Calculated properties

* pristine Ru(0001) surface, reaction Me* + H* → CH4 (ligand's removal by adsorbed hydrogen; following CH4 → Me* + H*), 1.01 nm² cell: rev-vdW-DF2//r2SCAN+rVV10 (remark: not checked against measurements) overall reaction energy, products separated 0.54 eV, energy of reaction to the adsorbed products (desorption not included) 0.44 eV, energy required to desorb the gaseous product 0.09 eV
* amorphous InGaZnO4 (cooled at 270 K/ps), Zn atom (neighbours O at 1.95, 1.96 and 2.07 Å; nearest metal Ga at 2.96 Å; 2.04 Å from the defect) with the most spin in its sphere at an O vacancy (charge +1; the missing O was bonded to 1 In and 2 Zn; nearest metals Zn at 1.9 Å, Zn at 2.0 Å, In at 2.7 Å, Ga at 3.6 Å and Zn at 3.6 Å): LAK on r2SCAN geometries (remark: a learned potential made the glass; this form is never the stable one in HSE06) integrated s spin density within the atom's PAW sphere 0.063 electrons, spin-up minus spin-down p occupancy of the atom's PAW sphere 0.046 electrons, d component of the site-projected spin magnetisation (PAW sphere) 0.003 electrons
* bare anatase TiO₂(101) slab, ordered monolayer of the alcohol C18H38O (R-OH → RO* + H*, R = octadecyl, H* on a surface anion): optB88-vdW on rev-vdW-DF2 geometries (remark: not checked against measurements; a small difference, which magnifies errors; at one density or more, protons moved, so the layer isn't quite the equation's product) ΔE per added molecule (2.58 → 3.45 molecules/nm², ΔE < 0 favorable) -3.1 eV, ΔE per added molecule (3.45 → 5.17 molecules/nm², ΔE < 0 favorable) -3.2 eV
* single Cu adatom on a 2-ML pseudomorphic Ni film on Cu(111): transition-state theory on r2SCAN+rVV10 with PBEsol's prefactor (remark: not checked against measurements; the added element's arrangement is assumed) adatom hop rate per path along the easy diffusion direction at 25 °C 8.8e+10 s⁻¹